DFT results

Ta₃Ni₃GeSi₂ [P6̄2m], under 12 GPa | CHGNet 0.3.0 (machine-learned potential) | atomic volume 13.1 A^3/atom
Sr₃SO₆ [Cmcm], under 2 GPa | LDA (remark: doubtful) | hole conductivity effective mass (directional harmonic mean) 1.382 m_0
CdHgSe2 [P-4m2] | PBE (remark: without LO-TO splitting) | maximum zone-center phonon frequency (no LO-TO splitting) 175 cm-1
GaBAsSb [Immm] | PW91 | atomic volume 19.6 A^3/atom